Crystal; Symmetry; Method; Remark; Enthalpy of formation [eV per atom]
Ba4BrClP2; P2/m, No. 10; r2SCAN; -; -1.93
AuBaCd3; I4mm, No. 107; MS0; -; -0.43
GeLuS; P4/nmm, No. 129; MACE-MPA-0 (machine-learned potential); -; -1.29
wurtz-stannite Cu2MnS4Si; -; PET-OMat-S (machine-learned potential); -; -0.52
Ba4AlGaTe8; Pm; PBEsol; -; -1.16
AlBPSb; P3m1, No. 156; PBEsol; -; -0.06
CuLaS2; Pmma, No. 51; PBEsol; -; -1.33
AuLiP2; C2/m, No. 12; r2SCAN; -; -0.41
AlFe8Ga2Zn; P-1, No. 2; BEEF-vdW; doubtful: it includes the strain energy of another functional's geometry; -0.13
Y2Pt6B; Fm-3m; vdW-DF2; -; -1.00
As3GaIn3Sb; Pm, No. 6; AM05; -; -0.17
CoPtSi; F-43m, No. 216; revTPSS; -; -0.51
Cd2HgS4Zn; P3m1, No. 156; MACE-MPA-0 (machine-learned potential); -; -0.54
V3CrB2; Fmm2; PBEsol; -; -0.56
BCCo2Pt2Y4; I4/mmm, No. 139; HSE06; -; -0.52
NbSnZr; I4/mmm, No. 139; PBEsol; -; -0.46
BaIn2Pd; Cmcm, No. 63; optB88-vdW; doubtful: it includes the strain energy of another functional's geometry; -0.55
AlAs4Ga3In2Sb2; Cm, No. 8; LDA; -; -0.19
Ge3LaMg4; P4/mmm, No. 123; PBEsol; -; -0.44
Al2In3P5; I-4m2, No. 119; mBEEF; doubtful: it includes the strain energy of another functional's geometry; -0.47
C3Sc2Y4; C2/m, No. 12; r2SCAN; -; -0.50
BCu3Mg; Pm-3m, No. 221; RPA@r2SCAN; -; 0.08
BaPtCuZn; R3m; PBEsol; -; -0.43
HgPb2Te4Zn; C2/m, No. 12; SOGGA; -; -0.19
MgSnTe2; R-3m, No. 166; PBEsol; -; -0.54
CaCd2PdPt; Cmcm, No. 63; HSE06; -; -0.58
Cd5S2Se3; R3m, No. 160; r2SCAN; -; -0.78
O6Sr2TeZn; C2/m, No. 12; PBEsol; -; -2.08
Al2CaTe4; P4/nbm, No. 125; MS2; doubtful: it includes the strain energy of another functional's geometry; -0.86
C2CaN2SSe; P-1, No. 2; BLYP; doubtful: it includes the strain energy of another functional's geometry; -0.51
AsHfNi; P63/mmc, No. 194; PBEsol; -; -0.82
CrHf2N3; Immm, No. 71; PBEsol; -; -1.41